Task: estimate the HSE06 hybrid DFT result for Ti3MoCuNi (I4/mmm) (remark: doubtful: the cell and its end members may not have kept one structure).
Answer: energy of mixing from Ti3MoCu2 and Ti3MoNi2 in the P4/mmm structure 6.468 meV/atom